{"formula": "amorphous InGaZnO4 (cooled at 270 K/ps)", "case": "O atom (bonded to 3 Ga; 3.02 Å from the defect) at an O vacancy (charge 0; the missing O was bonded to 1 Ga and 2 Zn; nearest metals Ga at 1.5 Å, Zn at 1.7 Å, Zn at 1.9 Å, Ga at 2.7 Å and Ga at 2.7 Å)", "xc": "HSE06 on r2SCAN geometries", "remark": "such values missed their lab check; a learned potential made the glass; includes a lasting rearrangement of the glass", "nuclear quadrupole coupling constant C_Q of ¹⁷O [MHz]": -3.69}